Calculations on ScCoH3 (space group Cmcm) with HSE06 yield a calculated smallest valence-to-conduction band separation at the same k-point of 0.95 eV.
Calculations on TlUGeO5 (space group C2/c) with HSE06 yield a maximum absolute site-projected moment within U spheres of 0.88 Bohr magnetons.
Calculations on Na3Y2PuTe6 (space group C2/m) with r²SCAN+rVV10 yield a conduction-band effective mass of 13.00 mₑ.
Calculations on NaScPuCl6 (space group P-31c) with r²SCAN+rVV10 shifted to the HSE06 gap yield a calculated absorption onset relative to the band gap of 0.06 eV, a direct absorption edge (α = 10 μm⁻¹) of 1.08 eV, a direct optical absorption coefficient α at λ = 589 nm of 2.8 per μm and a limiting efficiency of a 0.5-micrometre-thick solar cell based on the direct absorption spectrum of 26.9 %.
With r2SCAN, we obtain for SrLa3Rh4O12 (space group Pm) a ⟨V_Bader⟩(Sr) of 15.2 Å3, a ⟨V_Bader⟩(La) of 17.1 Å3, a ⟨V_Bader⟩(Rh) of 11.5 Å3 and a ⟨V_Bader⟩(O) of 11.4 Å3.
With r2SCAN, we obtain for Zr2AgAl (space group Pmmm) a PDOS(E_F) of zirconium 4d orbitals per eV per atom of Zr of 1.22, a PDOS(E_F) of silver 4d orbitals per eV per atom of Ag of 0.10 and a PDOS(E_F) of aluminum 3p orbitals per eV per atom of Al of 0.29.
Calculations on C5H5ON3 (space group P-1) with r²SCAN + spin-orbit coupling yield a spin splitting of the valence band of 0.00 meV, a valence-band linear Rashba/Dresselhaus spin-splitting coefficient of 0.00 eV Å, a SOC-induced conduction-band spin splitting of 0.00 meV and a conduction-band spin-splitting coefficient α of 0.00 eV Å.
Calculations on Cu5Te2Se2 (space group C2/m) with r2SCAN yield a n(Se 4p) per atom summed over filled states of 4.8 and a centroid of the occupied Se 4p PDOS (E_F = 0) of -3.69 eV.
Calculations on HfTi3C2Se2 (space group P3m1) with r2SCAN yield a N(E_F) with SOC of 0.22 per eV per atom.
Calculations on La2YZnO (space group P4/mmm) with r2SCAN yield an unscreened plasma energy of the conduction electrons of 4.09 eV, a smallest eigenvalue of the unscreened plasma frequency tensor of 4.00 eV, a position of the lowest plasmon resonance of 8.25 eV, a plasmonic FOM (−Re ε/Im ε) at 633 nm of 0.29, a solar absorptivity of the opaque material of 40 % and a fraction of daylight transmitted by a 10-nm-thick film of 25 %.
With r2SCAN, we obtain for HfCuGa2 (space group Cmcm) an ε″ (interband, 0.5 eV) of 50, an ε″ (interband, 0.75 eV) of 40, an ε″ (interband, 1 eV) of 31, an ε″ (interband, 1.25 eV) of 23, an ε″ (interband, 1.5 eV) of 22 and an ε″ (interband, 2 eV) of 21.
Calculations on Ba2Pd2GaAl (space group Ibam) with r²SCAN+rVV10 yield a ⟨V_Bader⟩(Ba) of 33.5 Å3, a ⟨V_Bader⟩(Pd) of 33.5 Å3, a ⟨V_Bader⟩(Ga) of 17.0 Å3 and a ⟨V_Bader⟩(Al) of 9.9 Å3.